According to LAK on r2SCAN geometries, an In atom (bonded to 5 O and 1 H; to 6 O without the defect; 2.03 Å from the defect) at an O vacancy holding two H (charge 0; as two H on metals; the missing O was bonded to 2 In, 1 Ga and 1 Zn; nearest metals Ga at 2.1 Å, In at 2.2 Å, Zn at 2.3 Å, In at 2.5 Å and Zn at 3.2 Å) in a-InGaZnO4 (remark: such values missed their lab check, which had only other elements; a learned potential made the glass) has a ¹¹⁵In nuclear quadrupole coupling constant (C_Q) of 157 MHz.